First-principles data

Q: What does r²SCAN give for a vanadium atom occupying an Ir lattice site in CaIrO3 [P6_322, hexagonal] (1-in-6 replacement)?
A: The density of states within about 0.4 eV of the Fermi level is 0.414 states/eV per atom.